Computed values

At the r2SCAN ΔSCF on r2SCAN+rVV10 geometries level, a surface Ti atom (bonded to 8 Si, and to Cl and Al of the adsorbate; 0.1 Å above the adsorbate-free surface's top heavy atom) beside reacted AlMeCl2 (inserted into a surface bond) on clean C54 TiSi2(001) surface (surface coverage 0.64 nm⁻²) (remark: its lab check passed, but had no case like this; the thin slab distorts; the surface is metastable, as it has a lower form; other products may be lower) shows a Ti 2p3/2 CLS relative to the substrate component of 0.81 eV, a Ti 2p3/2 initial-state shift vs. the substrate line of 1.25 eV and a final-state term of ΔEB(Ti 2p3/2) relative to the substrate peak of -0.44 eV.
At the HSE06 ΔSCF on r2SCAN+rVV10 geometries level, a surface Ti atom (bonded to 5 O, and to Br of the adsorbate; 2.4 Å below the adsorbate-free surface's top heavy atom) beside reacted HBr (split into Br (on Ti) and H (on O)) on chlorinated rutile TiO2(110), with 2.6 terminal Cl and 2.6 bridging Cl per nm² (coverage 0.87 per nm²) (remark: its lab check passed, but had no case like this; the substrate's Ti line converged slowly; other products may be lower; less sure, as electrons probably drifted into a level that the hole pulls down; less sure for a transition metal in a compound) shows a Ti 2p3/2 CLS relative to the substrate component of -0.25 eV.